Calculated properties

| Compound | Space group | Theory | Remark | Result |
|---|---|---|---|---|
| WNi2Pd2 | Cm | DFT-HSE06 | - | formation energy 0.0 eV per atom |
| Co7Cu | Fm-3m | PBEsol+SOC | - | near-Fermi-level density of states (DOS, window half-width ≈ 0.2 eV) 1.216 states/eV per atom; largest single-site spin moment (m_max) 1.631 μ_B; magnitude of the largest atomic orbital magnetic moment 0.077 μ_B |
| CoGe2 | I4/mcm | DFT-HSE06 | - | formation energy 0.1 eV per atom |
| Pt3HgO6 | Cmmm | DFT-r2SCAN | doubtful | reciprocal of the direction-averaged inverse hole effective mass 0.570 m0 |